DFT results

Compound; Case; Functional; Remark; Result
aqueous Si–N cleavage of the Si(NH2)2F-N(SiH3)2 cluster model of SiN_x with water as the reactant and H3PO4 as the promoter; extra explicit waters: 3, etchant: 1 M, mechanism: associative, path: alternative to the lowest found; ωB97M-V/C-PCM//B3LYP-D4; "this method missed its lab check; ωB97M-V's Si-N barriers are far below those from measured etch rates"; overall free-energy barrier ΔG‡ (25 °C, largest climb from the reactants or any earlier minimum) 47.1 kJ/mol
gas-phase reaction MoH2Cp2 + SiH3NHSiH3 → MoH(N(SiH3)2)Cp2 + H2; "second reactant: a molecular model of an imide bridge; surface modeled: silicon nitride"; PW6B95-D3(BJ)//ωB97X-D3(BJ); not checked against measurements; ΔH‡ (298 K, singlet path, vs. separated reactants) 209.1 kJ/mol
HCl adsorbed on Si(110), with one H on each top Si atom; coverage 0.80 per nm², intact; r²SCAN+rVV10; not checked against measurements; E_ads (negative for stable adsorption) -0.14 eV
shorted capacitor of wurtzite Al0.67Sc0.33N (0001) on Ti-ended TiN(111) and under Ru(0001); 8 cation planes thick, ordered alloy with zigzag chains of the rarer cation, rock-salt TiN and hcp Ru strained to fit the film, abrupt single-domain model, polarized toward the top interface; PBEsol with a finer k-mesh on r²SCAN+rVV10 geometries; "the same calculation in HSE06 missed its lab check; the bottom electrode is strained by up to 5.6%"; "E_C − E_F at the interface that the polarisation points away from 0.50 eV; electron injection barrier at the electrode to which the polarization points 1.36 eV; p-type Schottky barrier with polarisation pointing away from the interface 2.37 eV; hole barrier Φ_h at the interface with positive bound polarization charge 1.52 eV"
aqueous reaction Ga(OH)2(H2O)-OSi(OH)3 + F⁻ (Ga–O cleavage, Ga silicate cluster model); with 3 extra explicit water molecules and 1 M etchant, route where the new group first attaches to the metal; PBE0-D3(BJ)/SMD//B3LYP-D4; "this method missed its lab check; includes the metal's uptake of water; the metal may hold too few waters; forms with a further bridge, which can be much lower, were left out"; ΔG of the product complex vs. separated reactants (25 °C) -23.0 kJ/mol
gas-phase dissociative electron attachment e⁻ + InEtCl2 → InCl2⁻ + C2H5; -; B2GP-PLYP-D3(BJ)//ωB97X-D3(BJ); not checked against measurements; thermochemical reaction threshold ΔE(0 K) -0.89 eV
gaseous CH2OH⁻; anion of: hydroxymethyl radical; ωB97M-V//ωB97X-D3(BJ); the ion is at best metastable; spin degeneracy of the electronic ground state 1
IrCl(ads) on I-precovered Ir(111) with an I areal density of 5.8 × 10^14 cm⁻²; surface cell area 1.03 nm²; RPBE//rev-vdW-DF2; the same calculation in rev-vdW-DF2 missed its lab check on clean surfaces; "formation energy referenced to solid Ir and gas-phase HCl and H2 0.59 eV; ΔE_ads relative to the clean surface (positive = weaker adsorption) 0.49 eV"